crystal & symmetry & theory & formation energy [eV/atom] \\
\hline
ReVZr & Imma, no. 74 & PBEsol & -0.37 \\
ZrNb3Si4 & Pm & PET-MAD-S 1.6 (machine-learned potential) & -0.74 \\